Computed values

r2SCAN+rVV10 gives Ga4SnSb2Se in I-42m a vibrational free energy (50 K) of 26 meV/atom, a vibrational free energy (100 K) of 21 meV/atom, a vibrational free energy (200 K) of -3 meV/atom, a vibrational free energy (298 K) of -37 meV/atom, a vibrational free energy (600 K) of -186 meV/atom and a vibrational free energy (1000 K) of -443 meV/atom.

r2SCAN+rVV10 gives Tl$_{4}$SiS$_{4}$ in Cc, #9 a vibrational free energy (50 K) of 26 meV/atom, a vibrational free energy (100 K) of 17 meV/atom, a vibrational free energy (200 K) of -14 meV/atom, a vibrational free energy (298 K) of -55 meV/atom, a vibrational free energy (600 K) of -225 meV/atom and a vibrational free energy (1000 K) of -509 meV/atom.